DFT results

r²SCAN gives an H on metal at an O vacancy holding one H (charge +1) in amorphous indium gallium zinc oxide with an atomic ratio of In:Ga:Zn = 10:1:1 (remark: such values missed their lab check, which had only other elements; a learned potential made the glass; some sites aren't minima in HSE06) a mean magnitude of the ²H quadrupolar coupling constant C_Q over 21 sites of 0.052 MHz, a lowest absolute value of C_Q(²H) across 21 sites of 0.024 MHz, a magnitude of the ²H NQCC C_Q, highest of 21 sites of 0.067 MHz, a 1σ variation over 21 sites in the unsigned ²H NMR quadrupolar coupling C_Q of 0.013 MHz, a mean magnitude of the nuclear quadrupole coupling constant C_Q of ²H over the 13 sites bonded to 2 In of 0.050 MHz and a mean magnitude of the nuclear quadrupole coupling constant C_Q of ²H over the 4 sites bonded to 1 In and 1 Ga of 0.062 MHz. LAK on r2SCAN geometries predicts that an H on metal at an O vacancy holding one H (charge +1) in amorphous In-Zn oxide (In:Zn = 1:1) (remark: such values missed their lab check, which had only other elements; a learned potential made the glass; some sites aren't minima in HSE06; some sites include a lasting rearrangement of the glass) has a mean magnitude of the nuclear quadrupole coupling constant C_Q of ²H over the 6 sites bonded to 1 In and 1 Zn of 0.049 MHz and a mean magnitude of the nuclear quadrupole coupling constant C_Q of ²H over the 3 sites bonded to 1 In and 2 Zn of 0.042 MHz. HSE06 on r2SCAN geometries gives a hydroxyl's H at an O vacancy holding two H (charge +2) in amorphous indium gallium zinc oxide with an atomic ratio of In:Ga:Zn = 3:1:2 (remark: such values missed their lab check, which had only other elements; a learned potential made the glass; some sites include a lasting rearrangement of the glass) a mean magnitude of the ²H quadrupolar coupling constant C_Q over 7 sites of 0.235 MHz, a lowest absolute value of C_Q(²H) across 7 sites of 0.140 MHz, a magnitude of the ²H NQCC C_Q, highest of 7 sites of 0.306 MHz and a 1σ variation over 7 sites in the unsigned ²H NMR quadrupolar coupling C_Q of 0.063 MHz. r²SCAN predicts that an H on metal at an O vacancy holding one H (charge +1) in amorphous oxide of In and Ga in the atomic ratio 3:1 (remark: such values missed their lab check, which had only other elements; a learned potential made the glass; some sites aren't minima in HSE06; some sites include a lasting rearrangement of the glass) has a mean magnitude of the ²H quadrupolar coupling constant C_Q over 24 sites of 0.047 MHz, a lowest absolute value of C_Q(²H) across 24 sites of 0.023 MHz, a magnitude of the ²H NQCC C_Q, highest of 24 sites of 0.082 MHz, a 1σ variation over 24 sites in the unsigned ²H NMR quadrupolar coupling C_Q of 0.018 MHz, a mean magnitude of the nuclear quadrupole coupling constant C_Q of ²H over the 9 sites bonded to 2 In of 0.040 MHz and a mean magnitude of the nuclear quadrupole coupling constant C_Q of ²H over the 5 sites bonded to 3 In of 0.029 MHz. HSE06 on r2SCAN geometries predicts that an H on metal at an O vacancy holding one H (charge -1; with two electrons trapped on metals) in amorphous indium gallium zinc oxide with an atomic ratio of In:Ga:Zn = 1:3:6 (remark: such values missed their lab check, which had only other elements; a learned potential made the glass; some sites may ionize in a larger cell; some sites aren't minima in HSE06; some sites include a lasting rearrangement of the glass; most sites are probably less stable than at charge +1) has a mean magnitude of the ²H quadrupolar coupling constant C_Q over 31 sites of 0.065 MHz, a lowest absolute value of C_Q(²H) across 31 sites of 0.030 MHz, a magnitude of the ²H NQCC C_Q, highest of 31 sites of 0.098 MHz, a 1σ variation over 31 sites in the unsigned ²H NMR quadrupolar coupling C_Q of 0.015 MHz, a mean magnitude of the nuclear quadrupole coupling constant C_Q of ²H over the 7 sites bonded to 1 Ga and 1 Zn of 0.074 MHz and a mean magnitude of the nuclear quadrupole coupling constant C_Q of ²H over the 3 sites bonded to 1 Ga and 2 Zn of 0.049 MHz. r²SCAN gives an H on metal at interstitial H (charge -1) in amorphous indium gallium zinc oxide with an atomic ratio of In:Ga:Zn = 2:1:3 (remark: such values missed their lab check, which had only other elements; a learned potential made the glass; some sites aren't minima in HSE06; some sites include a lasting rearrangement of the glass; most sites probably have a lower form) a mean magnitude of the ²H quadrupolar coupling constant C_Q over 28 sites of 0.062 MHz, a lowest absolute value of C_Q(²H) across 28 sites of 0.026 MHz, a magnitude of the ²H NQCC C_Q, highest of 28 sites of 0.094 MHz, a 1σ variation over 28 sites in the unsigned ²H NMR quadrupolar coupling C_Q of 0.017 MHz, a mean magnitude of the nuclear quadrupole coupling constant C_Q of ²H over the 3 sites bonded to 1 Ga and 1 Zn of 0.069 MHz and a mean magnitude of the nuclear quadrupole coupling constant C_Q of ²H over the 4 sites bonded to 1 In of 0.050 MHz. LAK on r2SCAN geometries predicts that an H on metal at an O vacancy holding two H (charge +2) in amorphous oxide of Ga and Zn in the atomic ratio 1:1 (remark: such values missed their lab check, which had only other elements; a learned potential made the glass; some sites include a lasting rearrangement of the glass) has a mean magnitude of the ²H quadrupolar coupling constant C_Q over 8 sites of 0.077 MHz, a lowest absolute value of C_Q(²H) across 8 sites of 0.057 MHz, a magnitude of the ²H NQCC C_Q, highest of 8 sites of 0.114 MHz and a 1σ variation over 8 sites in the unsigned ²H NMR quadrupolar coupling C_Q of 0.017 MHz. HSE06 on r2SCAN geometries gives an H on metal at an O vacancy holding one H (charge -1; with two electrons trapped on metals) in amorphous In-Ga-Zn oxide (In:Ga:Zn = 1:3:2) (remark: such values missed their lab check, which had only other elements; a learned potential made the glass; some sites may ionize in a larger cell; some sites aren't minima in HSE06; some sites include a lasting rearrangement of the glass; most sites are probably less stable than at charge +1) a mean magnitude of the ²H quadrupolar coupling constant C_Q over 26 sites of 0.068 MHz, a lowest absolute value of C_Q(²H) across 26 sites of 0.038 MHz, a magnitude of the ²H NQCC C_Q, highest of 26 sites of 0.091 MHz, a 1σ variation over 26 sites in the unsigned ²H NMR quadrupolar coupling C_Q of 0.015 MHz, a mean magnitude of the nuclear quadrupole coupling constant C_Q of ²H over the 6 sites bonded to 1 Ga of 0.077 MHz and a mean magnitude of the nuclear quadrupole coupling constant C_Q of ²H over the 9 sites bonded to 1 Ga and 1 Zn of 0.070 MHz. LAK on r2SCAN geometries predicts that a hydroxyl's H at interstitial H (charge -1; with two electrons trapped on metals) in amorphous indium gallium zinc oxide with an atomic ratio of In:Ga:Zn = 4:2:3 (remark: such values missed their lab check, which had only other elements; a learned potential made the glass; most sites may ionize in a larger cell; some sites include a lasting rearrangement of the glass; most sites are probably less stable than at charge +1) has an absolute ²H quadrupole coupling constant C_Q, averaged over the 6 sites where the attached O is coordinated by 2 In and 1 Zn of 0.241 MHz.